Formula; Symmetry; Method; Remark; Energy of mixing from MgPdGa and MgNiGa in the P-62m structure [meV/atom]
hexagonal Mg3Ni2PdGa3; P-6; WC; doubtful: it includes the strain energy of another functional's geometry; -9.713